crystal	system	theory	mean bond length d_B–Si from the defect B to its 3 nearest Si atoms (64-atom host supercell, 1×1×1 k-mesh) [Å]	mean bond length d_S–Si from the defect S to its 3 nearest Si atoms (64-atom host supercell, 1×1×1 k-mesh) [Å]
Si-I	pair made of a B substitutional and a S substitutional, +1 charge state, C_3v configuration	PBEsol at r2SCAN's lattice	2.037	2.337